Crystal	Symmetry	Case	Functional	Relative coherence contribution to the lattice thermal conductivity at 300 K (BTE, HSE06, mass of one element modified) [%]	Relative contribution of four-phonon processes to the scattering of heat-carrying modes at 300 K, from the HSE06 Boltzmann transport equation with the atomic mass of one element modified [%]	κL-weighted median phonon MFP at 300 K (HSE06 BTE, one element's atomic mass modified) [nm]	a-axis lattice thermal conductivity at 300 K (BTE, HSE06, atomic mass of one element modified) [W/m-K]	κL along b at 300 K (BTE, HSE06, one element's mass modified) [W/m-K]	Lattice thermal conductivity along the c axis at 300 K (BTE, HSE06) with the atomic mass of one element altered [W/m-K]
Be3MoN4	P-43m	temperature: 300, mass of: Mo, mass: 200.0	Boltzmann equation in the hybrid HSE06, with Mo's mass set to 200	0.61	3.4	166.4	54.51	54.51	54.51
TaBO4	I4_1/amd	temperature: 300, mass of: Ta, mass: 92.9	Boltzmann equation in the hybrid HSE06, with Ta's mass set to 92.9	0.98	2.2	140.6	45.08	45.08	59.30
chalcopyrite CuInS2	-	temperature: 300, mass of: In, mass: 63.5	Boltzmann equation in the hybrid HSE06, with In's mass set to 63.5	2.22	18.2	182.3	7.03	7.03	7.53
AgGaSi2AsP3	P1	temperature: 300, grain: 50, mass of: As, mass: 31.0	Boltzmann equation in the hybrid HSE06, with As's mass set to 31	0.43	7.0	372.0	16.10	16.03	14.31